Calculated properties

Rh(cyclo[CCHCHCHCH]) adsorbed on Al/Rh-terminated RhAl(110) | rev-vdW-DF2 | shortest bond from adsorbate Rh to surface Al: 2.37 Å | shortest bond from adsorbate Rh to surface Rh: 2.75 Å | shortest bond from adsorbate C to surface Rh: 2.12 Å | longest Rh-C bond length within the adsorbate: 2.28 Å | longest C-C bond length within the adsorbate: 1.48 Å